DFT results

cubic lead hafnium oxide | PET-OMAD-S (machine-learned potential) | longitudinal sound velocity vl (polycrystalline): 5.279 km s⁻¹ | polycrystalline shear wave velocity: 2.902 km s⁻¹ | ΘD (elastic): 400.8 K
germanium-III | GFN1-xTB (tight binding) | longitudinal sound velocity vl (polycrystalline): 4.495 km s⁻¹ | polycrystalline shear wave velocity: 2.647 km s⁻¹ | ΘD (elastic): 310.0 K [observed: Ge (Fd-3m): longitudinal speed of sound = 5400 m/s; Ge (cubic, Fd-3m): transverse speed of sound = 3.2 km/s; Ge (phase not stated): Debye temperature = 374 K (low-temperature value)]
vacancy-ordered double perovskite caesium hafnium chloride | PET-OMat-S+D3(BJ) (machine-learned potential) | longitudinal sound velocity vl (polycrystalline): 2.418 km s⁻¹ | polycrystalline shear wave velocity: 1.171 km s⁻¹ | ΘD (elastic): 124.2 K
Ir₃HgN (Pm3̄m, #221) | PET-OMat-S (machine-learned potential) | longitudinal sound velocity vl (polycrystalline): 3.998 km s⁻¹ | polycrystalline shear wave velocity: 1.536 km s⁻¹ | ΘD (elastic): 212.9 K
barium boride (Pm3̄m, #221) | DFT-r2SCAN | longitudinal sound velocity vl (polycrystalline): 8.800 km s⁻¹ | polycrystalline shear wave velocity: 5.669 km s⁻¹ | ΘD (elastic): 830.6 K [observed: Debye temperature = 824 K]
lime (CaO) | PET-MAD-S 1.6 (machine-learned potential) | longitudinal sound velocity vl (polycrystalline): 7.931 km s⁻¹ | polycrystalline shear wave velocity: 4.808 km s⁻¹ | ΘD (elastic): 659.4 K [observed: longitudinal speed of sound = 8.118 km/s (rock salt, 298 K, Hill average of single-crystal constants, ultrasonic pulse), transverse speed of sound = 4.739 km/s (rock salt, 273 K, Hill average of single-crystal constants, ultrasonic pulse), Debye temperature = 654 K (lime, from elastic constants)]
Mn2AgTe4 (Fd-3m) | PET-OMat-S (machine-learned potential) | longitudinal sound velocity vl (polycrystalline): 3.164 km s⁻¹ | polycrystalline shear wave velocity: 1.400 km s⁻¹ | ΘD (elastic): 155.7 K
Sr2MoReO6 (Fm-3m) | MACE-MPA-0 (machine-learned potential) | longitudinal sound velocity vl (polycrystalline): 5.976 km s⁻¹ | polycrystalline shear wave velocity: 3.056 km s⁻¹ | ΘD (elastic): 429.6 K
gallium monophosphide (F4̄3m, #216), on the lattice of GaAs | PET-OMat-S (machine-learned potential) | longitudinal sound velocity vl (polycrystalline): 5.137 km s⁻¹ | polycrystalline shear wave velocity: 3.437 km s⁻¹ | ΘD (elastic): 388.6 K [observed: unstrained GaP (F-43m): longitudinal speed of sound = 6.32 km/s (298 K), transverse speed of sound = 3.75 km/s; unstrained GaP (zincblende, F-43m): Debye temperature = 450 K]
cupric telluride (F4̄3m, #216) | PET-MAD-S 1.6 (machine-learned potential) | longitudinal sound velocity vl (polycrystalline): 3.619 km s⁻¹ | polycrystalline shear wave velocity: 1.520 km s⁻¹ | ΘD (elastic): 175.2 K
L12-ordered CuAu₃ | DFT-PBEsol | longitudinal sound velocity vl (polycrystalline): 3.575 km s⁻¹ | polycrystalline shear wave velocity: 1.441 km s⁻¹ | ΘD (elastic): 194.1 K
beta-mercury(II) sulfide | DFT-PBE | longitudinal sound velocity vl (polycrystalline): 3.162 km s⁻¹ | polycrystalline shear wave velocity: 1.472 km s⁻¹ | ΘD (elastic): 164.4 K [observed: HgS (cinnabar, P3121): longitudinal speed of sound = 2.4 km/s, transverse speed of sound = 1.27 km/s; HgS (phase not stated): Debye temperature = 152 K (calorimetric, extrapolated to 0 K)]
Pt₃Cd (Pm3̄m, #221) | MACE-MPA-0 (machine-learned potential) | longitudinal sound velocity vl (polycrystalline): 3.756 km s⁻¹ | polycrystalline shear wave velocity: 1.817 km s⁻¹ | ΘD (elastic): 238.9 K
B2 LaHg | MACE-MPA-0 (machine-learned potential) | longitudinal sound velocity vl (polycrystalline): 2.684 km s⁻¹ | polycrystalline shear wave velocity: 1.260 km s⁻¹ | ΘD (elastic): 135.7 K
MoTi (Pm3̄m, #221) | PET-OMAD-S (machine-learned potential) | longitudinal sound velocity vl (polycrystalline): 4.856 km s⁻¹ | polycrystalline shear wave velocity: 1.497 km s⁻¹ | ΘD (elastic): 204.6 K
Al₄P₃As (Amm2, #38) | DFT-PBE | longitudinal sound velocity vl (polycrystalline): 7.223 km s⁻¹ | polycrystalline shear wave velocity: 4.121 km s⁻¹ | ΘD (elastic): 490.4 K